DFT results

crystal; case; method; remark; classical capture barrier from the configuration-coordinate curves (electron capture at charge -1) [eV]; Marcus capture barrier (electron capture at charge -1) [eV]
baddeleyite-type HfO2; hydrogen–hydrogen defect pair (H_i–H_i), net spin 1 μB at charge -1 and 0 μB at charge -2, in a metastable form at charge -1; DD-r²SCAN; "one charge is never the lowest (negative U); it has rearranged away from the named sites; the pair isn't bound at some charges; the carrier changes its orbital on the way; such barriers missed their lab check, and real ones can be far lower"; 0.27; 0.25